Computed values

## amorphous ternary oxide containing indium and gallium in a mole ratio of 1 to 1, O atom (bonded to 1 In and 2 Ga; 3.05 Å from the defect) at interstitial H (charge +1; as a hydroxyl; nearest metals Ga at 2.5 Å, In at 2.6 Å, Ga at 2.6 Å, Ga at 2.7 Å and In at 2.8 Å)
LAK on r²SCAN geometries results
remark: such values missed their lab check; a learned potential made the glass; includes a lasting rearrangement of the glass
C_Q (e²qQ/h) of ¹⁷O: 5.49 MHz

## a-In–Ga–Zn–O with cation ratio In:Ga:Zn = 2:1:3, O atom (bonded to 2 In and 2 Zn; 3.08 Å from the defect) at interstitial H (charge -1; as H on metal; nearest metals In at 1.9 Å, In at 2.0 Å, In at 3.0 Å, Zn at 3.5 Å and Zn at 3.6 Å)
HSE06 on r²SCAN geometries results
remark: such values missed their lab check; a learned potential made the glass; usually not the lowest form at this charge; includes a lasting rearrangement of the glass
C_Q (e²qQ/h) of ¹⁷O: 3.05 MHz

## amorphous ternary oxide containing indium and zinc in a mole ratio of 1 to 2, O atom (bonded to 2 In and 2 Zn at 2.07 to 2.17 Å), defect-free, quenched sample 7
LAK on r²SCAN geometries results
remark: such values missed their lab check; a learned potential made the glass
C_Q (e²qQ/h) of ¹⁷O: 2.35 MHz

## a-In–Ga–Zn–O with cation ratio In:Ga:Zn = 5:1:6, O atom (bonded to 2 In and 2 Zn; 3.40 Å from the defect) at interstitial H (charge -1; as a hydroxyl; nearest metals Zn at 2.3 Å, In at 2.5 Å, Ga at 2.8 Å, In at 3.0 Å and Zn at 3.2 Å)
HSE06 on r²SCAN geometries results
remark: such values missed their lab check; a learned potential made the glass; it may ionize in a larger cell; metals trap two of the electrons, and in HSE06 such forms are almost never as stable as charge +1; includes a lasting rearrangement of the glass
C_Q (e²qQ/h) of ¹⁷O: -3.22 MHz

## amorphous ternary oxide containing indium and gallium in a mole ratio of 1 to 5, O atom (bonded to 3 Ga; 3.30 Å from the defect) at an O vacancy holding one H (charge +1; as H on metal; the missing O was bonded to 1 In and 2 Ga; nearest metals Ga at 2.0 Å, In at 2.1 Å, Ga at 3.0 Å, Ga at 3.1 Å and Ga at 3.6 Å)
HSE06 on r²SCAN geometries results
remark: such values missed their lab check; a learned potential made the glass
C_Q (e²qQ/h) of ¹⁷O: 6.15 MHz

## a-In–Ga–Zn–O with cation ratio In:Ga:Zn = 2:3:1, O atom (bonded to 2 In and 1 Ga at 1.83 to 2.15 Å), defect-free, quenched sample 5
LAK on r²SCAN geometries results
remark: such values missed their lab check; a learned potential made the glass
C_Q (e²qQ/h) of ¹⁷O: 5.81 MHz

## a-In–Ga–Zn–O with cation ratio In:Ga:Zn = 1:3:6, O atom (bonded to 1 In and 3 Zn; 2.98 Å from the defect) at an O vacancy with one H 2.3 Å away (charge -1; as H on metal; the missing O was bonded to 1 Ga and 3 Zn; the metals nearest to the vacant site are Ga at 1.5 Å, Zn at 1.7 Å, Zn at 1.7 Å, Zn at 2.6 Å and In at 3.4 Å)
LAK on r²SCAN geometries results
remark: such values missed their lab check; a learned potential made the glass; metals trap two of the electrons, and in HSE06 such forms are almost never as stable as charge +1
C_Q (e²qQ/h) of ¹⁷O: 1.23 MHz

## a-In–Ga–Zn–O with cation ratio In:Ga:Zn = 3:2:1, O atom (bonded to 3 In and 1 Ga; 3.17 Å from the defect) at interstitial H (charge -1; as a hydroxyl; nearest metals In at 2.5 Å, In at 2.6 Å, Ga at 2.6 Å, In at 2.6 Å and In at 2.8 Å)
DFT-r2SCAN results
remark: such values missed their lab check; a learned potential made the glass; it may ionize in a larger cell; metals trap two of the electrons, and in HSE06 such forms are almost never as stable as charge +1; the sign means little, as η is near 1
C_Q (e²qQ/h) of ¹⁷O: 2.09 MHz
asymmetry parameter η of the electric field gradient tensor: 0.93

## a-In–Ga–Zn–O with cation ratio In:Ga:Zn = 2:1:1, O atom (bonded to 1 In and 2 Ga; 2.68 Å from the defect) at an O vacancy holding one H (charge -1; as H on metal; the missing O was bonded to 3 In and 1 Zn; nearest metals In at 1.8 Å, In at 2.1 Å, Zn at 2.2 Å, In at 2.3 Å and Ga at 3.2 Å)
DFT-r2SCAN results
remark: such values missed their lab check; a learned potential made the glass; it may ionize in a larger cell; metals trap two of the electrons, and in HSE06 such forms are almost never as stable as charge +1
C_Q (e²qQ/h) of ¹⁷O: 5.55 MHz
asymmetry parameter η of the electric field gradient tensor: 0.82

## amorphous Ga-Zn oxide (Ga:Zn = 2:1), O atom (bonded to 1 Ga and 2 Zn; 3.37 Å from the defect) at interstitial H (charge +1; as a hydroxyl; nearest metals Ga at 2.3 Å, Ga at 2.4 Å, Ga at 2.6 Å, Zn at 2.6 Å and Zn at 3.0 Å)
DFT-r2SCAN results
remark: such values missed their lab check; a learned potential made the glass
C_Q (e²qQ/h) of ¹⁷O: 4.43 MHz
asymmetry parameter η of the electric field gradient tensor: 0.63

## amorphous ternary oxide containing indium and gallium in a mole ratio of 3 to 1, O atom (bonded to 1 In and 2 Ga; 3.04 Å from the defect) at an O vacancy (charge +2; the missing O was bonded to 3 In and 1 Ga; nearest metals Ga at 2.0 Å, In at 2.3 Å, In at 2.7 Å, In at 2.8 Å and In at 3.1 Å)
LAK on r²SCAN geometries results
remark: such values missed their lab check; a learned potential made the glass
C_Q (e²qQ/h) of ¹⁷O: 5.12 MHz

## amorphous Ga-Zn oxide (Ga:Zn = 1:5), O atom (bonded to 4 Zn; 3.16 Å from the defect) at an O vacancy holding one H (charge +1; as H on metal; the missing O was bonded to 2 Ga and 1 Zn; nearest metals Ga at 1.7 Å, Zn at 2.0 Å, Ga at 2.9 Å, Zn at 3.1 Å and Ga at 3.4 Å)
HSE06 on r²SCAN geometries results
remark: such values missed their lab check; a learned potential made the glass
C_Q (e²qQ/h) of ¹⁷O: 2.45 MHz